Zn2SiO4 in non-crystalline form, reaction Si-O + H2O → Si-OH + H-O of one molecule with one Si-O bond, at one 1.62 Å bond picked as typical, with the attacked Si bonded to 4 O, and the leaving O to 1 Si and 2 Zn at angles of 120° and 141° to the bond / PBE0-D3(BJ) on r2SCAN+rVV10 geometries (remark: a learned potential made the glass; the attacked bond doesn't fully break) / calculated HOMO–LUMO gap of the product cell at Γ 4.80 eV
pristine surface of amorphous InGaZnO4, surface Zn atom (bonded to 4 O; 1.7 Å below the adsorbate-free surface's top heavy atom) beside intact adsorbed SiH3(NiPr2), coverage 0.86 per nm² / PBEsol ΔSCF on r2SCAN+rVV10 geometries (remark: its lab check passed, but had no case like this; one small patch, and a learned potential made the glass; partly dissociated, with a bond stretched by over 18%; its calibration, in a metal, may not carry over; at best metastable, as a reacted form is lower; a bond of the surface opens) / Zn 2p3/2 core-electron binding energy (CEBE) from the adsorbate-free substrate's vacuum level on a scale anchored to one measured line 1027.09 eV
pristine Ru(0001), Cl atom (in Cl2MoO; bonded to Mo) of the adsorbed product of the step MoO2Cl2 → MoOCl2* + O*, coverage 0.99 per nm² / r2SCAN on r2SCAN+rVV10 geometries (remark: the product may have lower forms) / Bader effective charge of chlorine in the ground state -0.53 e / Bader charge on Cl in the core-hole state, including the charge of the hole 0.02 e / Bader electrons gained by the adsorbate upon core-hole creation (overestimates the charge transfer) 0.78
m-HfO2(-111) fluorinated to 18.3 F per nm², ligand transfer F* + TiCl4 → Cl* + TiFCl3, which hands Cl to a top Hf atom (originally bonded to 5 F and 3 O; already with 1 Cl in place of as many F), 1.31 nm² cell / HSE06-D3(BJ)//r2SCAN+rVV10 (remark: r2SCAN+rVV10 missed its lab check on barriers; the saddle may be that of another motion; the starting surface has a lower form; the surface is metastable, as it has a lower form) / barrier height measured from the adsorbed state 0.40 eV / transition state energy with respect to the separated reactants -0.32 eV / reverse reaction barrier with an intermediate as the initial state 0.03 eV
dissociative attachment process e + HfCl3(OCH2CF3) → Cl⁻ + HfCl2(OCH2CF3) in the gas phase / ωB97M-V//ωB97X-D3(BJ) (remark: not checked against measurements) / thermochemical threshold at 0 K 1.70 eV
gas-phase dissociation SiCl(OMe)3⁺ → Si(OMe)3 + Cl⁺ / ωB97M-V//ωB97X-D3(BJ) (remark: not checked against measurements) / D(0 K) 8.29 eV
the gas-phase dissociative ionization e⁻ + Mg(OMe) → Mg + OCH3⁺ (rearranged) + 2 e⁻ / r2SCAN-D4//ωB97X-D3(BJ) (remark: not checked against measurements) / thermochemical threshold at 0 K 10.01 eV
TiSi2 (Fddd, No. 70), C54 structure, axes b < a < c, in shear on (001) along [100], other stresses relaxed / RPBE / true shear stress at a shear strain of 21% 13.6 GPa / true shear stress at a shear strain of 24.5% 14.0 GPa / true shear stress at a shear strain of 26.2% 13.7 GPa / true shear stress at a shear strain of 28% 13.0 GPa
amorphous In-Zn oxide (In:Zn = 1:1), O atom (of those within 4 Å) whose 1s level changes most at an O vacancy holding one H (charge +1) / r2SCAN ΔSCF (remark: not checked against measurements; a learned potential made the glass; some sites include a lasting rearrangement of the glass) / 1σ scatter in ΔE_B(O 1s) over 12 sites 0.26 eV
single interstitial Zn atom in a-Al2O3, charge +1, Fermi level at mid-gap, mean over cells' lowest sites / r2SCAN+rVV10 on r2SCAN geometries (remark: not checked against measurements; a learned potential made the glass) / formation energy in the Zn-rich limit (bulk Zn reference) 1.45 eV / solution energy relative to an isolated Zn atom -0.23 eV
an isolated pair of neutral P and Zn atoms, lowest electronic state found / scalar-relativistic r2SCAN / energy of the HOMO with the atoms 0.5 Å apart -2.87 eV / energy of the HOMO with the atoms 0.6 Å apart -7.17 eV / energy of the HOMO with the atoms 0.7 Å apart -7.45 eV / energy of the HOMO with the atoms 0.8 Å apart -7.22 eV / energy of the HOMO with the atoms 0.9 Å apart -6.78 eV / energy of the HOMO with the atoms 1 Å apart -6.45 eV
SnF4 (001) surface, reaction Sn* + 4 F* + CH3OH(g) → Sn vacancy + SnF3(OCH3)(g) + HF(g) at a top Sn atom (originally bonded to 6 F), 1.65 nm² cell / r2SCAN+rVV10 (remark: this method missed its lab check on which materials etch) / ΔE_rxn per atom removed (overall reaction) 4.78 eV
gaseous GeH2Me, name: dihydrido(methyl)germanium / binary-encounter-Bethe (BEB) theory on Hartree-Fock orbitals with an ωB97M-V threshold (remark: not checked against measurements) / maximum total EI cross section 7.53 Å² / electron energy at the peak of the ionisation cross section 62 eV
transition state (TS) of SiCl3(CH2CH2CH3)(g) + Si(CH3)(OSiH3)3(g) → SiCl2(CH3)(CH2CH2CH3)(g) + SiCl(OSiH3)3(g), singlet path; second reactant: a molecular model of a methyl; surface modeled: a low-k organosilicate / ωB97X-D3(BJ) / distance between the Si and Cl atoms of the bond being made 2.60 Å / forming-bond Si-Cl Mayer BO 0.43
Ca/V co-substituted AlN in the layered hexagonal phase, kept flat, with cation-site fractions of 16.7% and 8.33%, respectively, stress-free, one quasi-random Al36Ca8V4N48 cell / HSE06 on r2SCAN+rVV10 geometries (remark: this method missed its lab check) / calculated electronic band gap (counting any defect levels) 0.95 eV
the asymmetric 40.5° grain boundary (5 -14 3)/(-5 -13 6) (Σ23) in fcc Ag / r²SCAN / r_max of the interstitial voids (to the nearest nucleus) 2.33 Å